We ran PBEsol on cubic CaAuBi and found that its formation energy is -0.7 eV per atom.